DFT results

crystal	symmetry	system	theory	remark	result
magnesium orthotitanate	Pnma	oxygen vacancy (V_O)	r²SCAN, against HSE06's band edges	-	O vacancy donor level below the CBM 2.04 eV; acceptor energy level E_A measured from the top of the valence band 5.45 eV
Ca6 O8 V1	Fm-3m	-	r²SCAN+U	the magnetic order is undecided	magnetic moment 0.07 μ_B/atom
Ga1 Na1 S4 Y4(310) slab	I4/m	-	DFT-r2SCAN	-	adsorption energy of intact NH3 (r²SCAN) -0.99 eV
ordered W0.5Mo0.5O3	P2_1/c	-	r²SCAN+U+rVV10	-	mean atomic volume 12.3 Å³ per atom